Task: estimate the r²SCAN result for the Mo_Si substitutional defect at the Σ11 (113) symmetric [1-10]-tilt grain boundary in fluorite CoSi2 (replacing the least crowded silicon atom, one solute atom for every 0.94 nm²) (remark: not checked against measurements; the solute relaxes over 1 Å off that site).
Answer: solute segregation energy, referenced to a substitutional site in bulk CoSi2 (negative values favour segregation) 0.64 eV